Computed values

[DFT (r2SCAN)] tetragonal MgPtCu2 (I-4m2, no. 119): R(450 nm) = 56 %, R(550 nm) = 63 %, R(633 nm) = 66 %, R(650 nm) = 66 %
[DFT (r2SCAN)] tetragonal Ta2Ru5CuB2 (P4/mbm, no. 127): R(450 nm) = 56 %, R(550 nm) = 55 %, R(633 nm) = 53 %, R(650 nm) = 54 %
[DFT (r2SCAN)] Ca2IrPtSn4 (Amm2): R(450 nm) = 49 %, R(550 nm) = 50 %, R(633 nm) = 48 %, R(650 nm) = 48 %
[DFT (r2SCAN)] ZrIrCu (Cmcm): R(450 nm) = 49 %, R(550 nm) = 52 %, R(633 nm) = 56 %, R(650 nm) = 56 %
[r²SCAN+rVV10] trigonal Bi2SbSe3 (P-3m1, no. 164): R(450 nm) = 61 %, R(550 nm) = 53 %, R(633 nm) = 48 %, R(650 nm) = 47 %
[DFT (r2SCAN)] tetragonal CaMgZn (P4/nmm, no. 129): R(450 nm) = 65 %, R(550 nm) = 76 %, R(633 nm) = 79 %, R(650 nm) = 79 %
[DFT (r2SCAN)] orthorhombic SrAu6Bi2 (Immm, no. 71): R(450 nm) = 58 %, R(550 nm) = 58 %, R(633 nm) = 56 %, R(650 nm) = 57 %
[DFT (r2SCAN)] monoclinic Pt2Cu3Au2 (C2/m, no. 12): R(450 nm) = 57 %, R(550 nm) = 62 %, R(633 nm) = 66 %, R(650 nm) = 66 %
[r²SCAN+rVV10] β-Sb2Te3 (C2/m): R(450 nm) = 82 %, R(550 nm) = 80 %, R(633 nm) = 78 %, R(650 nm) = 78 %
[DFT (r2SCAN)] tetragonal BaCo2N2 (I4/mcm, no. 140): R(450 nm) = 41 %, R(550 nm) = 43 %, R(633 nm) = 44 %, R(650 nm) = 43 %
[r²SCAN+U] cubic LuNi2O4 (Fd-3m, no. 227): R(450 nm) = 5 %, R(550 nm) = 28 %, R(633 nm) = 30 %, R(650 nm) = 29 %
[DFT (r2SCAN)] tetragonal Rh2ZnIn (P4/mmm, no. 123): R(450 nm) = 50 %, R(550 nm) = 53 %, R(633 nm) = 54 %, R(650 nm) = 53 %
[DFT (r2SCAN)] Sr2IrPd3Ge4 (P-4m2): R(450 nm) = 49 %, R(550 nm) = 61 %, R(633 nm) = 65 %, R(650 nm) = 65 %
[DFT (r2SCAN)] hexagonal LaPd3Pt2 (P6/mmm, no. 191): R(450 nm) = 59 %, R(550 nm) = 64 %, R(633 nm) = 63 %, R(650 nm) = 63 %
[DFT (r2SCAN)] hexagonal Mg3HfZr3 (P63/m, no. 176): R(450 nm) = 59 %, R(550 nm) = 56 %, R(633 nm) = 54 %, R(650 nm) = 54 %
[DFT (r2SCAN)] orthorhombic Hf3Rh2CuGaAl2 (Amm2, no. 38): R(450 nm) = 54 %, R(550 nm) = 55 %, R(633 nm) = 56 %, R(650 nm) = 57 %
[DFT (r2SCAN)] Cu2NiSn (P4/mmm): R(450 nm) = 49 %, R(550 nm) = 56 %, R(633 nm) = 58 %, R(650 nm) = 59 %
[r²SCAN+rVV10] monoclinic NbNi2S3 (P21/m, no. 11): R(450 nm) = 39 %, R(550 nm) = 39 %, R(633 nm) = 38 %, R(650 nm) = 38 %
[DFT (r2SCAN)] tetragonal BaCa2LaPd (P4/mmm, no. 123): R(450 nm) = 48 %, R(550 nm) = 57 %, R(633 nm) = 55 %, R(650 nm) = 54 %
[DFT (r2SCAN)] orthorhombic CaCu5Si2 (Immm, no. 71): R(450 nm) = 39 %, R(550 nm) = 61 %, R(633 nm) = 70 %, R(650 nm) = 71 %
[DFT (r2SCAN)] hexagonal CoSn8 (P-62m, no. 189): R(450 nm) = 75 %, R(550 nm) = 75 %, R(633 nm) = 74 %, R(650 nm) = 74 %
[DFT (r2SCAN)] tetragonal Hf2Nb2Au (I4/mmm, no. 139): R(450 nm) = 55 %, R(550 nm) = 58 %, R(633 nm) = 57 %, R(650 nm) = 56 %
[DFT (r2SCAN)] ScMg3 (P63/mmc): R(450 nm) = 52 %, R(550 nm) = 59 %, R(633 nm) = 66 %, R(650 nm) = 66 %
[DFT (r2SCAN)] monoclinic YMg11Rh (C2/m, no. 12): R(450 nm) = 69 %, R(550 nm) = 65 %, R(633 nm) = 66 %, R(650 nm) = 67 %
[r²SCAN+rVV10] rhombohedral BaRh2Sb (R-3m, no. 166): R(450 nm) = 45 %, R(550 nm) = 44 %, R(633 nm) = 51 %, R(650 nm) = 53 %
[DFT (r2SCAN)] monoclinic Ca3Pd4Ga7 (C2/m, no. 12): R(450 nm) = 62 %, R(550 nm) = 67 %, R(633 nm) = 67 %, R(650 nm) = 66 %
[DFT (r2SCAN)] rhombohedral Mg2Ir3Sn (R-3m, no. 166): R(450 nm) = 59 %, R(550 nm) = 61 %, R(633 nm) = 61 %, R(650 nm) = 61 %
[DFT (r2SCAN)] orthorhombic LaMg14Al (Amm2, no. 38): R(450 nm) = 84 %, R(550 nm) = 82 %, R(633 nm) = 82 %, R(650 nm) = 82 %
[DFT (r2SCAN)] Y6RhCu5 (Cmmm): R(450 nm) = 35 %, R(550 nm) = 39 %, R(633 nm) = 49 %, R(650 nm) = 53 %
[DFT (r2SCAN)] hexagonal LaNiPdGa (P-6m2, no. 187): R(450 nm) = 46 %, R(550 nm) = 56 %, R(633 nm) = 51 %, R(650 nm) = 49 %
[DFT (r2SCAN)] Pd8Ga2Sn (C2/m): R(450 nm) = 51 %, R(550 nm) = 57 %, R(633 nm) = 60 %, R(650 nm) = 60 %
[DFT (r2SCAN)] Sr2Pt3Ga4Sn (P-4m2): R(450 nm) = 51 %, R(550 nm) = 65 %, R(633 nm) = 63 %, R(650 nm) = 61 %